## a-InZnO (In:Zn = 1:3), O atom (neighbours Zn at 1.93 Å (which has 4 O), Zn at 1.96 Å (4 O), Zn at 2.00 Å (4 O), In at 2.26 Å (6 O)), defect-free, quenched sample 3, 1 eV broadening, energy scale calibrated to ZnO's measured peak
r2SCAN with a full core hole results
remark: such values missed their lab check; a learned potential made the glass
onset of the O K-edge absorption (where the cross-section reaches 0.25 Mb): 532.15 eV
centroid of the O K-edge absorption (over 528 to 548 eV): 538.58 eV
peak energy of the O K-edge absorption (1st of 3 peaks): 533.9 eV
peak energy of the O K-edge absorption (2nd of 3 peaks): 536.1 eV
peak energy of the O K-edge absorption (3rd of 3 peaks): 539.7 eV

## a-InZnO (In:Zn = 1:1), O atom (neighbours In at 2.02 Å (which has 5 O), In at 2.06 Å (6 O), In at 2.16 Å (5 O)), defect-free, quenched sample 1, 1 eV broadening, energy scale calibrated to ZnO's measured peak
LAK with a full core hole on r2SCAN geometries results
remark: such values missed their lab check; a learned potential made the glass
onset of the O K-edge absorption (where the cross-section reaches 0.25 Mb): 531.23 eV
centroid of the O K-edge absorption (over 528 to 548 eV): 538.12 eV
peak energy of the O K-edge absorption (1st of 3 peaks): 533.4 eV
peak energy of the O K-edge absorption (2nd of 3 peaks): 539.2 eV
peak energy of the O K-edge absorption (3rd of 3 peaks): 544.8 eV

## In2O3 in the amorphous state, O atom (neighbours In at 2.07 Å (which has 5 O), In at 2.14 Å (5 O), In at 2.18 Å (5 O), In at 2.33 Å (6 O)), defect-free, quenched sample 4, 1 eV broadening, energy scale calibrated to ZnO's measured peak
LAK with a full core hole on r2SCAN geometries results
remark: such values missed their lab check; a learned potential made the glass
onset of the O K-edge absorption (where the cross-section reaches 0.25 Mb): 531.68 eV
centroid of the O K-edge absorption (over 528 to 548 eV): 538.24 eV
peak energy of the O K-edge absorption (1st of 2 peaks): 533.3 eV
peak energy of the O K-edge absorption (2nd of 2 peaks): 537.8 eV

## a-InGaZnO (In:Ga:Zn = 3:1:1), O atom (neighbours Zn at 1.97 Å (which has 4 O), In at 2.14 Å (6 O), In at 2.31 Å (6 O), In at 2.51 Å (6 O)), defect-free, quenched sample 1, 1 eV broadening, energy scale calibrated to ZnO's measured peak
r2SCAN with a full core hole results
remark: such values missed their lab check; a learned potential made the glass
onset of the O K-edge absorption (where the cross-section reaches 0.25 Mb): 531.02 eV
centroid of the O K-edge absorption (over 528 to 548 eV): 538.11 eV
peak energy of the O K-edge absorption (1st of 2 peaks): 533.4 eV
peak energy of the O K-edge absorption (2nd of 2 peaks): 538.9 eV